Formula  Case  Method  Remark  Result
SiClF3(ads) → SiClF2(ads) + F(ads) on Si-terminated TaSi2(10-12)  -  RPBE//rev-vdW-DF2  the saddle is mainly another motion than the bond's breaking  E_TS − E(gas-phase reactant) 1.13 eV
the sublimation 1/2 Cu2(C7H12N3)2(s) → CuC7H12N3(g) (C7H12N3 has SMILES C1CN=C2[N-]CCCN2C1)  molecular crystal, space group P21/c, 2 formula units per primitive cell  rev-vdW-DF2  this method missed its lab check on differences between like compounds; probably too high, as the crystal has no thermal expansion or disorder; a very soft mode may overstate the entropy and pressure  solid-to-vapor entropy change at 1 bar and 298 K 219 J/(mol K)
HfO2(-111) (monoclinic, hydroxylated, terminal OH 2.3/nm², bridging OH 2.3/nm²)  band of the rock of CH3 bonded to N (the 3rd highest in wavenumber of 3 such; 2 modes per cell) at the reacting site after the step O-H* + SiMe2(NMe2)2 → O-SiMe2(NMe2)* + HNMe2, 1.3 nm² cell  rev-vdW-DF2  such values missed their lab check in r2SCAN+rVV10; the product may have lower forms  intensity-weighted harmonic frequency ΣI_iω_i/ΣI_i 1085 cm-1
amorphous Ga2O3  Ga atom (bonded to 4 O; 2.58 Å from the defect) at an O vacancy holding one H (charge +1; as H on metal; the missing O was bonded to 3 Ga; nearest metals Ga at 1.7 Å, Ga at 2.5 Å, Ga at 2.6 Å, Ga at 3.6 Å and Ga at 3.6 Å)  r2SCAN  such values missed their lab check; a learned potential made the glass; includes a lasting rearrangement of the glass  ⁷¹Ga quadrupole coupling constant (C_Q) 17.4 MHz; η_Q 0.40
bare Pt(111)  dicarbonyl(cyclopentadienyl)(ethyl)ruthenium adsorbed, 1.07 nm² cell, gas at 10 Pa  transition-state theory on r²SCAN+rVV10  its electronic state is in doubt  log10(θ) at adsorption-desorption equilibrium for the intact molecule, 250 °C, reactions ignored 0.0
α-quartz SiO2(0001) with 9.7 geminal silanols per nm²  surface O atom (bonded to H and Si, and to Al of the adsorbate; donating an H bond to O; 0.1 Å below the adsorbate-free surface's top heavy atom) beside intact adsorbed AlMe3, coverage 0.70 per nm²  HSE06 ΔSCF on r²SCAN+rVV10 geometries  its lab check passed, but had no case like this  O 1s binding energy (referenced to the vacuum level of the adsorbate-free surface, calibrated to one measured line) 538.77 eV; O 1s CLS relative to the substrate component 0.79 eV
fcc Al(111) with one adsorbed F atom per cell  111 Å² surface cell  PBEsol + Boltzmann transport  the same calculation in r2SCAN missed its lab check  non-specularity 1 − p of electron scattering (0 if specular) 0.502; dρ/d(1/t) per surface in the thick-film limit 4.48 μΩ cm nm; diffuse-scattering cross-section of a single defect 1.3 Å²; ρt (defective) − ρt (clean), scaled to an areal defect density of 1 nm⁻² 0.12 μΩ cm nm
aqueous Ge–H oxidation of germanium, modeled as a GeH(GeH3)(OH)-H cluster, with H2O2 as the oxidant  3 further explicit waters, etchant at 1 mol/L, one-step oxidation  ωB97M-V/SMD//B3LYP-D4  this method missed its lab check; probably too high, as this functional overestimates saddles with a long O-O bond  relative Gibbs free energy of the TS (separated reactants = 0, 25 °C, forms Ge-O and H-O, breaks Ge-H and O-O, transfers 4 H) 159.7 kJ/mol
amorphous phase of InGaZnO4 (270 K/ps quench)  In atom (with a share of the trapped electrons; neighbours O at 2.14, 2.24, 2.25 and 2.48 Å; nearest metal In at 2.86 Å; 1.78 Å from the defect) at an O vacancy holding one H (charge -1; as H on metal; the missing O was bonded to 2 In and 1 Ga; nearest metals In at 1.8 Å, Ga at 2.1 Å, In at 2.4 Å, In at 3.5 Å and Ga at 3.5 Å)  LAK ΔSCF on r²SCAN geometries  not checked against measurements; a learned potential made the glass; it may ionize in a larger cell; metals trap two of the electrons, and in HSE06 such forms are almost never as stable as charge +1; without the cell's charged background, about 0.2 eV higher per unit of positive charge  In 3d binding energy relative to the average for indium in the defect-free film -0.63 eV
polar orthorhombic (Pca21) Hf0.5Zr0.5O2 with V on 6.25% of the cation sites and N on 3.12% of the anion sites  stress-free, one quasi-random Hf15Zr15V2O62N2 cell, uniform polarization reversal through the tetragonal structure  r²SCAN+rVV10  not checked against measurements  barrier height for polarization switching 61.4 meV per formula unit; energy offset of the reversed-polarization state from the starting state, without dopant migration 12.3 meV per formula unit; switched charge density along c divided by two (P_s) 49.6 μC/cm2
tetragonal HfO2 in P42/nmc with Sc at 6.25% of the cation sites, compensating O vacancies at 1.56% and non-compensating O vacancies at 3.12% of the O sites  stress-free, one quasi-random Hf30Sc2O61 cell  r2SCAN  not checked against measurements; the tetragonal cell is distorted, and is tetragonal only on average  minimum pseudocubic lattice parameter 5.054 Å; pseudocubic lattice parameter b_pc, with a_pc ≤ b_pc ≤ c_pc 5.092 Å; largest pseudocubic lattice parameter 5.157 Å
aqueous conversion of [Ni(C4H4O4)(H2O)5] (octahedral, triplet, ligand bound by 1 carboxyl O) to [Ni(C4H4O4)(H2O)4] (octahedral, triplet, ligand bound by 2 carboxyl O)  balanced by liquid water; ligand, in any protonation state: succinate  PBE0-D3(BJ)/SMD//B3LYP-D4 with no outer waters  not checked against measurements  standard Gibbs free energy change at 25 °C 10.9 kJ/mol
interstitial H near the interface of Al2O3 on Al0.25Ga0.75N(0001)  2.4 Å into the amorphous Al2O3 from interface 1, the Ga face, (0001), of Al0.25Ga0.75N against Al2O3, bonded to 1 O at charge +1, bonded to 3 Al at charge -1  HSE06  one site in one model; its depth differs with its charge; this method missed its lab check  energy of the +1/-1 transition level relative to the valence-band edge of Al0.25Ga0.75N 3.05 eV; trap level (+1/-1) below E_C of Al0.25Ga0.75N 0.66 eV; (+1/-1) charge transition level above the a-Al2O3 VBM 3.47 eV; thermodynamic transition level (+1/-1), energy below the conduction band minimum of amorphous Al2O3 1.97 eV
substitutional P on the Rh site 0.8 Å below the Si-terminated (011) surface of MnP-type RhSi  axes b < a < c, P relaxes off the site  rev-vdW-DF2  this method missed its lab check on pure metals; metastable, as the impurity lies lower away from the site  energy change on replacing one rhodium atom with phosphorus drawn from gaseous PH3 less 3/2 H2, the removed atom going to solid rhodium 1.39 eV
AlHF on Ir(111)  -  rev-vdW-DF2  this method missed its lab check; a bond is so stretched that an adsorbate may be little more than its pieces  formation energy from bulk Al and gaseous HF -3.92 eV
O-site Cl dopant in amorphous InGaZnO (In/Ga/Zn = 4/2/3)  -  r2SCAN  a learned potential made the glass; not checked against measurements; some of its traps are shallow in r2SCAN, and may ionise in a larger cell  standard deviation among sites of the thermodynamic charge transition level (+1/-1) 0.22 eV